First-principles data

According to r2SCAN+rVV10, a short-circuited TiN(111)/Hf0.5Zr0.5O2(001)/TiN(111) capacitor with a polar Pca2_1 film and Ti-terminated electrodes (8 cation planes thick, ordered alloy, rock-salt TiN strained to fit the film, abrupt single-domain model, polarization counted from cubic fluorite, with Hf in place of all the outermost cations at its top interface, polarized away from the top interface) (remark: not checked against measurements; the film became distorted at an interface; the reference film became distorted at an interface) has a change in electron barrier height at the top interface relative to the stoichiometric interface of -0.09 eV.